amorphous SiO₂ with 4.1 OH per 100 Å² of surface, MoCl5 adsorbed on a full inhibitor layer of butyl(dimethylamino)dimethylsilane (bound by SiMe2(nBu)(NMe2) + H* → SiC6H15* + C2H7N; 2.1 per nm²), 10 Pa gas pressure, 1.45 nm² cell by transition-state theory on HSE06-D3(BJ)//r²SCAN+rVV10 (remark: not checked against measurements; one patch of a glass that a learned potential made; the slab has a lower form; with estimated vibrations) -> log10 of the fractional coverage of physisorbed or chemisorbed intact molecules in equilibrium with the gas at 400 °C, not counting reactions -7.4
4H-carborundum, F_C–Vac_C complex, 4H polytype, charge 0, spin 1/2, on the quasi-cubic site of C and the quasi-cubic site of C, about C1 symmetry, nucleus: Si with 4 C at 1.88 to 1.92 Å, 3.11 Å from the atom with the most spin by DD-PBE0 on HSE06 geometries -> atomic spin population (Voronoi partitioning) 0.014 electrons
solid Mg(C7H17N)(C5H5)2 (C7H17N has SMILES CC(C)C(N)C(C)C), molecular crystal, space group C2/c, 4 formula units per primitive cell by PBE0-D4//rev-vdW-DF2 (remark: the same calculation in rev-vdW-DF2 missed its lab check on differences between like compounds) -> electronic sublimation energy (no vibrational corrections) 115.2 kJ mol⁻¹, enthalpy of sublimation at 298 K, estimated as the static sublimation energy minus 2RT 110.2 kJ mol⁻¹, D4 dispersion correction to the static sublimation energy 109.9 kJ mol⁻¹
third intermediate in the aqueous cleavage of the Si-N bond of Si(NH2)3-NH2 (a cluster model of silicon nitride) by water (helped by NH3), 3 further explicit waters, etchant at 1 mol/L, associative path; at this point: adduct by B3LYP-D4/C-PCM -> Si–N distance to the leaving group 2.162 Å, length of the new Si-O bond 1.710 Å, angle between the newly formed bond and the leaving-group bond 179 deg
elementary step H₂* → 2H* on Ir(111) with a B precoverage of 23.3 × 10¹⁴ atoms/cm², A = 1.03 nm² by harmonic transition-state theory on rev-vdW-DF2 (remark: this method missed its lab check on clean surfaces' barriers; the search may have missed a lower arrangement of the layer) -> log10 k_fwd (s⁻¹) at 200 °C 6.9, log10 k_fwd (s⁻¹) at 300 °C 7.5, log10 k_fwd (s⁻¹) at 400 °C 7.9, log10 kb (s⁻¹ per site, unit coverages) at 300 °C -0.4, base-10 logarithm of the reactive sticking coefficient at 300 °C -3.9
amorphous oxide of indium, gallium and zinc, metal atomic ratio 3:1:2 by DFT-HSE06 (remark: a learned potential made the glass; this method's gaps are too narrow, to judge by measurements; larger cells give narrower gaps) -> theoretical band gap counting localized tail states as band states 2.19 eV
H-covered AlN(0001)-2×2 with N adatoms, neutral Ga atom on Al's site, simulation cell of area 1.00 nm² by r²SCAN+rVV10 (remark: charges from the smooth valence density) -> Bader charge of the Ga atom (in the top atomic layer (a covered site)) 1.44 e, Bader charge of the Ga atom (in the top atomic layer (a site that bears an adatom)) 1.56 e, Bader charge of the Ga atom (in the third atomic layer) 1.55 e, Bader charge of the Ga atom (in the fifth atomic layer) 1.60 e
butanal adsorbed on Ru(0001), with a quarter layer of O in hcp hollows (2×2), molecular adsorption, coverage 0.99 nm⁻² by r²SCAN+rVV10 (remark: not checked against measurements) -> adsorption energy, negative when adsorption is favourable -1.43 eV
low-density amorphous InGaZnO₄ (5.24 g/cm³), Zn atom (bonded to 4 O; 3.83 Å from the defect) at interstitial H (charge -1; as a hydroxyl; nearest metals Zn at 2.4 Å, Zn at 2.5 Å, Zn at 2.6 Å, In at 3.1 Å and Ga at 3.3 Å) by LAK on r²SCAN geometries (remark: such values missed their lab check; a learned potential made the glass; metals trap two of the electrons, and in HSE06 such forms are almost never as stable as charge +1; includes a lasting rearrangement of the glass; the sign means little, as η is near 1) -> C_Q (e²qQ/h) of ⁶⁷Zn 30.0 MHz
bilayer PtSe₂ (antiparallel, AbC AcB stacking), layers pressed together at 2 GPa, registry given from bottom to top, anions as capital letters by HSE06 on r²SCAN+rVV10 geometries (remark: not checked against measurements) -> theoretical band gap 1.01 eV
wurtzite AlN with Mg on 8.33% of the cation sites and Ti on 8.33% of the cation sites, (0001) film at -3% biaxial strain, one quasi-random Al40Mg4Ti4N48 cell, uniform polarization reversal through the layered hexagonal structure by r²SCAN+rVV10 -> volume per cation site at the transition state 18.51 Å³, c/a (TS) 1.503, theoretical band gap (at the transition state) 1.50 eV
amorphous HfO₂ surface with 6.7 OH groups per nm² following the reaction MoOCl₄ → MoOCl₃* + Cl*, reaction MoOCl3* + H2 → MoHOCl2* + HCl, supercell area of 1.19 nm² by r²SCAN+rVV10 (remark: one patch of a glass that a learned potential made; the precursor's own reaction is doubtful; the reference surface relaxed to a lower form) -> Bader charge of the reacting Mo atom at the transition state 2.47 e, Bader charge of the reacting Cl atom at the transition state -0.58 e